First-principles data

Compound & Space group & System & Method & Result \\
\hline
MnSe & R-3m & - & PBEsol & highest zone-center phonon frequency of the computed cell 174.7 cm^-1; maximum local spin moment 4.082 Bohr magnetons \\
cadmium oxide CdO & - & 2D slab, biaxially strained in plane by -1.2% & PBE & highest zone-center phonon frequency of the computed cell 483.4 cm^-1; elastic strain energy 3.367 meV atom⁻¹; average in-plane stress (tensile positive) -0.825 N/m \\